Calculations on Ta(Mo)^× in Mo2Ta (I4/mmm, tetragonal) (27-atom host supercell) with optB88-vdW yield a density of states N(E) averaged over approximately EF ± 0.4 eV of 0.505 states/eV per atom. With r2SCAN, we obtain for Al4InAs3Sb2 (010) (Cm, monoclinic) (4.2 Å thick film) a calculated energy gap of 1.96 eV.